DFT results

monoclinic MgCd2SeTe2 (Cm); r²SCAN; mean atomic volume 32.4 Å3/atom